With r²SCAN+rVV10//rev-vdW-DF2, we obtain for N transfer from adsorbed N2O to the surface, leaving adsorbed NO, on Ru(0001) already bearing 1.9 MeCp ligands per square nanometer (1.59 nm² cell) (remark: the same calculation in rev-vdW-DF2 missed its lab check on clean surfaces' barriers; the clean surface's value is doubtful; the clean surface's cell may differ in width) a difference in gas-referenced transition-state energy between the covered and clean surfaces (covered − clean) of -0.03 eV.
With RPBE//rev-vdW-DF2, we obtain for the step Mo((CH3)3CN)2(N(CH3)2)2* ⟶ Mo(CH3C(CH2)(CH3)N)((CH3)3CN)(N(CH3)2)2* + H* over Mo(110) bearing 9.1 × 10¹⁴ CO cm⁻² (1.75 nm² cell) (remark: the barrier may be far too high, as the path may not begin at the reactant's lowest pose; it binds differently on the clean surface) a difference in gas-referenced transition-state energy between the covered and clean surfaces (covered − clean) of 2.77 eV.
Calculations on the reaction CoCp(CO)2* → Co(CO)2* + (Cp)* on Si-terminated CoSi2(111) precovered with 3.4 (Cp) per nm² (1.49 nm² cell) with r²SCAN+rVV10//rev-vdW-DF2 (remark: the same calculation in rev-vdW-DF2 missed its lab check on clean surfaces' barriers; the barrier may be far too high, as the path may not begin at the reactant's lowest pose; the layer rearranges into a higher form than its reference, and a lower one may exist; the search may have missed a lower arrangement of the layer; DFT didn't follow the whole path; it binds differently on the clean surface; the clean surface's value is doubtful) yield a difference in gas-referenced transition-state energy between the covered and clean surfaces (covered − clean) of 2.14 eV.
With optB88-vdW//rev-vdW-DF2, we obtain for SiH3Cl* dissociation into SiH3* and Cl* on Si-terminated Mo3Si(110) with 7.4 preadsorbed Br atoms per nm² (1.35 nm² cell) (remark: the same calculation in rev-vdW-DF2 missed its lab check on clean surfaces' barriers; the layer rearranges into a higher form than its reference, and a lower one may exist; it binds differently on the clean surface) a difference in gas-referenced transition-state energy between the covered and clean surfaces (covered − clean) of 2.29 eV.
With r²SCAN+rVV10//rev-vdW-DF2, we obtain for the reaction Ir(MeCp)(cod)* → Ir(cyclo[CCH2CH2CHCHCH2CH2CH])(MeCp)* + H* on Ir(111) precovered with 5.0 O per nm² (1.61 nm² cell, cod: 1,5-cyclooctadiene) (remark: the same calculation in rev-vdW-DF2 missed its lab check on clean surfaces' barriers; the clean surface's cell may differ in width; the clean surface's value is doubtful) a difference in gas-referenced transition-state energy between the covered and clean surfaces (covered − clean) of 0.48 eV.
Calculations on the reaction Ir(CH2CHCH2)(CH2CCH2)* → Ir(CH2CHCH2)* + CH2CCH2* on Si-terminated IrSi(011) (axes b < a < c) precovered with 15.3 Si per nm² (1.57 nm² cell) with RPBE//rev-vdW-DF2 (remark: the saddle has no imaginary mode on a rigid slab; the surface itself rearranges; the layer is metastable; the saddle is mainly another motion than the bond's breaking; it binds differently on the clean surface) yield a difference in gas-referenced transition-state energy between the covered and clean surfaces (covered − clean) of -0.64 eV.
With r²SCAN+rVV10//rev-vdW-DF2, we obtain for SiH2Cl2* dissociation into SiH2Cl* and Cl* on Si-terminated TaSi2(10-12) with 7.9 preadsorbed Br atoms per nm² (1.53 nm² cell) (remark: the same calculation in rev-vdW-DF2 missed its lab check on clean surfaces' barriers; the layer has a lower arrangement that the search missed; the surface itself rearranges; the layer rearranges into a higher form than its reference, and a lower one may exist; may include a further rebuilding of the surface; only an estimate, as no saddle converged; it binds differently on the clean surface) a difference in gas-referenced transition-state energy between the covered and clean surfaces (covered − clean) of 2.88 eV.
Calculations on the decomposition of *RhH(PF3)4 to *RhH(PF3)3 and *PF3 on CO-modified Rh(111) (CO coverage 5.7 nm⁻²) (1.57 nm² cell) with r²SCAN+rVV10//rev-vdW-DF2 (remark: the same calculation in rev-vdW-DF2 missed its lab check on clean surfaces' barriers; the slab's lower magnetic state isn't used; it binds differently on the clean surface; the clean surface's value is doubtful) yield a difference in gas-referenced transition-state energy between the covered and clean surfaces (covered − clean) of 0.05 eV.
Calculations on the reaction Mo((CH3)3CN)2(N(CH3)2)2* → Mo(CH3C(CH2)(CH3)N)((CH3)3CN)(N(CH3)2)2* + H* on Si-terminated tetragonal MoSi2(112) precovered with 1.8 (CH3)3CN per nm² (1.65 nm² cell) with rev-vdW-DF2 (remark: this method missed its lab check on clean surfaces' barriers; the surface itself rearranges; it binds differently on the clean surface) yield a difference in gas-referenced transition-state energy between the covered and clean surfaces (covered − clean) of 1.73 eV.
With RPBE//rev-vdW-DF2, we obtain for the reaction Ti(N(CH3)2)2Cl2* + H* → Ti(N(CH3)2)2Cl* + HCl* on Al-terminated γ-TiAl(110) precovered with 6.6 H per nm² (1.37 nm² cell) (remark: the layer has a lower arrangement that the search missed; the layer rearranges into a lower form than its reference; only an estimate, as no saddle converged) a difference in gas-referenced transition-state energy between the covered and clean surfaces (covered − clean) of -0.33 eV.
Calculations on dissociation of adsorbed SiCl4 into SiCl3* and Cl* on Si-terminated WSi2(112) (tetragonal phase) bearing 4.8 CH3 per nm² (1.24 nm² cell) with optB88-vdW//rev-vdW-DF2 (remark: the same calculation in rev-vdW-DF2 missed its lab check on clean surfaces' barriers; only an estimate, as no saddle converged; the clean surface's value is doubtful; it binds differently on the clean surface) yield a difference in gas-referenced transition-state energy between the covered and clean surfaces (covered − clean) of 1.28 eV.
With optB88-vdW//rev-vdW-DF2, we obtain for the reaction SiH2Cl2* → SiH2Cl* + Cl* on Co/Si-terminated CoSi(100) precovered with 1.9 (Cp) per nm² (1.56 nm² cell) (remark: the same calculation in rev-vdW-DF2 missed its lab check on clean surfaces' barriers; the barrier may be too high, as the path starts above the reactants' lowest state; the clean surface's value is doubtful; the clean surface's cell may differ in width) a difference in gas-referenced transition-state energy between the covered and clean surfaces (covered − clean) of -0.16 eV.